formula; case; functional; remark; result
Ga-Zn-O in the amorphous phase (Ga:Zn at. ratio 1:2); "Zn atom (with a share of the trapped electrons; neighbours O at 2.02, 2.07 and 2.17 Å; nearest metal Zn at 2.40 Å; 3.74 Å from the defect) at interstitial H (charge -1; as a hydroxyl; nearest metals Ga at 2.4 Å, Ga at 2.5 Å, Zn at 2.8 Å, Ga at 2.8 Å and Zn at 3.3 Å)"; HSE06 on r2SCAN geometries; "such values missed their lab check; a learned potential made the glass; it may ionize in a larger cell; metals trap two of the electrons, and in HSE06 such forms are almost never as stable as charge +1; includes a lasting rearrangement of the glass; the sign means little, as η is near 1"; "quadrupole coupling C_Q of ⁶⁷Zn 17.6 MHz; field-gradient asymmetry η 0.97"
hexagonal gallium nitride; Be-for-Ga substitution complexed with a Ga-site vacancy, net spin 2 μB at charge +2 and 1 μB at charge +1; r²SCAN; "the same atoms are lower as another defect; from an extrapolated curve; such values missed their lab check"; "relaxation energy (charge +2, from the geometry of charge +1) 0.58 eV; Huang Rhys factor (charge +2, from the geometry of charge +1) 15"
dissociation of adsorbed Al(C₂H₅)₂F into adsorbed Al(C₂H₅)F and C₂H₅ on the Al-terminated NiAl(100) surface; -; harmonic transition-state theory on optB88-vdW//rev-vdW-DF2; "the same calculation in rev-vdW-DF2 missed its lab check on barriers; no saddle, as the path falls straight to the products"; "log10 of the forward rate constant in s⁻¹ (200 °C) 13.0; log10 of the forward rate constant in s⁻¹ (300 °C) 13.1; log10 of the forward rate constant in s⁻¹ (400 °C) 13.1; log10 of the backward rate constant in s⁻¹ (300 °C, per site at unit coverages) 7.0; log10 of the reaction probability per collision from the gas (300 °C) 0.0"
CuInP₂S₆-type monolayer of AgScP₂Se₆; in a form with no polar shift, on the polar form's lattice; LDA; "not checked against measurements; it has no polar well"; energy relative to the polar form 0.0 meV per 10-atom cell